Sr3ThTl2Pb6 in P-3m1 / r2SCAN+rVV10 / crystallographic density Dx 9.06 g cm⁻³ / cohesive energy 3.38 eV atom⁻¹ / density of states at the Fermi energy 0.066 per eV per atom
BeGa2O4 in I-42d, temperature: 300 / HSE06 / lattice thermal conductivity along the most conductive direction at 300 K from the Boltzmann transport equation with HSE06 27.20 W m-1 K-1 / isotropic average of κl at 300 K in the absence of isotopic disorder (HSE06 Boltzmann transport calculation) 26.60 W m-1 K-1 / four-phonon scattering fraction for heat-carrying phonons at 300 K (BTE, HSE06) 2.9 % / phonon mean free path at which the normalized cumulative κL reaches 0.5 (BTE with HSE06, T = 300 K) 100.0 nm / κL along a at 300 K (HSE06, BTE) 25.54 W m-1 K-1 / lattice thermal conductivity along the b axis at 300 K from the Boltzmann transport equation with HSE06 25.54 W m-1 K-1
Mo1 Nb1 S6 Tc1 in P1, triclinic, temperature: 300 / Boltzmann equation in r2SCAN+rVV10 (remark: relaxed again to a volume 9% larger than its try's) / average lattice thermal conductivity at 300 K from the Boltzmann transport equation with r2SCAN 52.67 W m-1 K-1 / r2SCAN+vdW average phonon linewidth-to-frequency ratio at 300 K 0.2 % / off-diagonal fraction κOD/κL at 300 K (BTE, r2SCAN) 0.18 %
Zn4P6N12S in I-43m / r2SCAN / shear modulus of elasticity 87 GPa / Young's modulus of elasticity 223 GPa
Co1 Mn1 Rh1 Si1 in P4/nmm, tetragonal / r2SCAN / net spin moment 1.25 Bohr magnetons per atom
Ag2 Be1 Ge1 S4 in I-4, tetragonal / HSE06 / computed Eg (direct) 2.70 eV / crystallographic density Dx 4.45 g cm⁻³ / signed distance to the hull of all other phases (positive above) -2 meV/atom
Zn4Sb2Te3 in P2221 / r2SCAN+rVV10 / enthalpy of formation -0.33 eV atom⁻¹
N3 Sc4 Si1 in P63/mmc, hexagonal / r2SCAN / hyperbolic window width ΔE 0.00 eV / C* value in CIELAB colour space 8 / L* colour parameter 68 / a* (redness/greenness) 7 / CIELAB yellow-blue coordinate b* 4 / minimum plasma energy over polarizations 1.48 eV
ordered KCdW0.75Mo0.25Te2Cl3 in R3, rhombohedral / r2SCAN / V/N 28.6 Å^3/atom
Al2 Be1 C1 Se2 in I-4m2, tetragonal / r2SCAN / net spin moment 0.00 Bohr magnetons per atom
Ag1 S2 Sc1 in R-3m, rhombohedral, temperature: 600, bands: hse06, carriers: holes, doping: 19 / perturbation theory (r2SCAN) / ε∞ used in AMSET 7.9
C3 Nb2 V2 in C2/m, monoclinic / r2SCAN / bulk elastic modulus 235 GPa
Ni1 Os1 Te4 in P21/c, monoclinic / r2SCAN / crystallographic density Dx 9.24 g cm⁻³ / cohesive energy 3.77 eV atom⁻¹ / density of states at the Fermi energy 0.112 per eV per atom
K2BaMo2O8 in R3m / r2SCAN+rVV10 / bulk elastic modulus 52 GPa
low-temperature 2H-barium manganese trioxide, temperature: 300 / r2SCAN / four-phonon (4ph) share of scattering among the phonons responsible for heat transport at 300 K from the Peierls–Boltzmann equation in r2SCAN 15.3 % / phonon mean free path at 50% cumulative lattice thermal conductivity at 300 K (BTE, r2SCAN) 22.9 nm
orthorhombic antiperovskite Sr3SiO / r2SCAN / shear modulus of elasticity 36 GPa / Young's modulus of elasticity 87 GPa